DFT results

We ran transition-state theory on r2SCAN+rVV10 on the reaction O-H* + HfCpCl3 → O-Hf(C5H5)Cl2* + HCl (HfCpCl3 = trichloro(cyclopentadienyl)hafnium) at a full inhibitor layer of acetylacetone (enol) (bound by Hacac + OH* → C5H7O2* + H2O; 3.3 per nm²) on a-HfO2 with a surface OH coverage of 6.7 per nm² (A = 1.19 nm², P = 10 Pa) (remark: not checked against measurements; a surface atom is drawn up, over an unknown barrier; an unconfirmed saddle; one patch of a glass that a learned potential made; with estimated vibrations) and found that its log10 of the net rate per site in s⁻¹, ignoring competing reactions (150 °C) is -23.0, its log10 of the net rate per site in s⁻¹, ignoring competing reactions (250 °C) is -19.2 and its log10 of the net rate per site in s⁻¹, ignoring competing reactions (350 °C) is -16.5.